DFT results

Formula  Case  Theory  Remark  Result
monoclinic gallium oxide  Se replacing O (SeO), charge +3, spin 1/2, on the O site with 3 Ga at a mean 1.91 Å, about C1 symmetry, nucleus: O with 3 Ga at 1.81 to 1.94 Å, 2.98 Å from the atom with the most spin  DD-PBE0 on HSE06 geometries  this charge is never the stable one  ¹⁷O Fermi contact term -9.50 MHz; anisotropic part b of the ¹⁷O hyperfine interaction (A∥ = a_iso + 2b) -5.71 MHz; e²qQ/h for ¹⁷O 6.46 MHz; Voronoi atomic spin population ρ 0.034 electrons
initially clean Al(100) after adsorption of 12.6 N atoms per nm²  surface unit cell of 1.27 nm²  r²SCAN+rVV10  a rebuilt layer, which a real surface needn't reach; from a provisional projection  ICOHP_avg before modification (unbroken backbonds to Al neighbors, lifted surface Al coordinated to 3 added N) -2.58 eV; average ICOHP per intact back bond to Al on the modified surface (raised surface Al coordinated by 3 added N) -0.41 eV
amorphous InGaZnO4 network  reaction Zn-O + H2 → Zn-H + H-O of one molecule with one Zn-O bond, for one 1.97 Å Zn–O bond chosen for a low-energy transition state, attacked Zn bonded to 4 O, leaving O bonded to 2 Zn and 2 In at 84°, 113° and 166° to that bond  r²SCAN+rVV10  a learned potential made the glass; other bonds change too; reducing the cations instead may be far more favourable  change in zero-point energy on reaction (from the free molecule and the empty glass) 0.25 eV
the gas-phase dissociative electron attachment e⁻ + Te(OH)(OtBu) → Te(OH) + OtBu⁻  -  r²SCAN-D4//ωB97X-D3(BJ)  not checked against measurements  thermodynamic energy threshold E_thr at 0 K 0.60 eV